First-principles data

- In2AlP2As (space group P3m1, trigonal): MACE-MPA-0 (machine-learned potential) (remark: without LO-TO splitting) highest optical phonon frequency at Γ 411 cm-1
- Ge2N2O (space group Imm2), -3% uniaxial strain along [010]: PBEsol+D3(BJ) effective mass of electrons 0.32 m_e
- InBAl2As4 (space group Pm, monoclinic): DFT-LDA average nearest-neighbor distance at the 4-coordinate B site 2.157 Å
- YLuO3 (space group P63/mmc), -1.2% uniaxial strain along [0001]: MACE-MPA-0 (machine-learned potential) total energy per atom referenced to zero strain 1.131 meV per atom, uniaxial stress (tension positive) -2.040 GPa
- MoZr2TiSi8 (space group Amm2): PET-OMAD-S (machine-learned potential) (remark: without LO-TO splitting) highest optical phonon frequency at Γ 449 cm-1
- Cu2Al2HfSnO8 (space group Imm2, orthorhombic): GGA-PBEsol enthalpy of formation -2.09 eV/atom
- Sc3V3N8 (space group P-6, hexagonal): GGA-PBE calculated VBM–CBM gap 0.61 eV
- alpha-Sn (space group Fd-3m): AM05 (remark: doubtful) N(E) within ~0.2 eV of EF 0.063 states/eV per atom